Calculated properties

A B–Li defect pair (BAl–LiAl) in wurtzite AlN in P63mc (charge -1, spin 1/2, about C1 symmetry, nucleus: Li with 3 N at 1.94 to 1.97 Å, part of the defect, 2.47 Å from the atom with the most spin) was studied in HSE, where its smallest-magnitude principal component of the ⁷Li HFC tensor equals -0.09 MHz, its A(⁷Li) principal value (middle in magnitude) equals -7.40 MHz and its largest-magnitude principal value of the ⁷Li hyperfine tensor equals -7.52 MHz.